Simulation summary

| Formula | Symmetry | Case | Method | Remark | Result |
|---|---|---|---|---|---|
| BaCaMgAu2 | I-4m2 | neutral Au vacancy, 25-atom cell | DFT-LDA | - | density of states within about 0.4 eV of the Fermi level 0.631 states/eV per atom |
| NiPd3Se6 | R3 | neutral Se vacancy (V_Se) (site 1 of 2), calculated in a cell of 30 atoms | r2SCAN meta-GGA | - | density of states within about 0.4 eV of the Fermi level 0.536 states/eV per atom |
| (010)-oriented BiCuPdSe3 surface | P2_12_12_1 | slab thickness = 11.9 Å | r2SCAN meta-GGA | - | surface energy 0.6 J/m² |
| rock-salt CrN | Fm-3m | Ti substituting for Cr, 1 in 16 | HSE06 hybrid DFT | not the ground state | density of states within about 0.4 eV of the Fermi level 0.065 states/eV per atom; spin polarisation near the Fermi level -48.10 %; largest spin moment on one atom 2.646 μB |
| S4SnW | Cm | W-site Ta (Ta_W), 1 out of 6 | r2SCAN+rVV10 | - | lattice constant a 12.15 Å; lattice constant b 3.383 Å; lattice constant c 6.248 Å; mean distance from the doped site to its 6 nearest neighbours 2.481 Å; change in volume per atom 0.658 % |
| CrMoRu6 | P-6m2 | - | HSE06 hybrid DFT | - | formation energy 0.1 eV per atom |
| (100)-oriented BaInSnZn2 surface | P4/nmm | slab thickness = 7.0 Å | DFT (PBEsol) | - | work function 3.6 eV |
| Ca2Pd3Sn2 | R3m | neutral Sn vacancy (V_Sn) (11-fold site), calculated in a cell of 28 atoms | DFT (PBEsol) | - | mean outward shift of the defect site's first shell of neighbours 0.017 Å; largest shift of a host atom 0.293 Å |
| (110)-oriented Ag2BiIn3 surface | Fmm2 | slab thickness = 9.9 Å | HSE06 hybrid DFT | doubtful: it includes the strain energy of another functional's geometry | surface energy 0.5 J/m² |
| In4P3Sb | - | slab cut parallel to the (11-20) plane, ~11 Å thick ({110} of the parent cubic lattice), outermost Sb replaced by As | HSE06 hybrid DFT | - | electron affinity 3.9 eV |
| Al5Mo | R-3c | Mo-site Zr (Zr_Mo), 1 out of 8 | r2SCAN meta-GGA | - | substitution energy 0.1 eV |
| (11-20)-oriented Sc2SeSi surface | R-3m | slab thickness = 3.8 Å | r2SCAN+SOC | - | computed smallest direct gap 0.652 eV |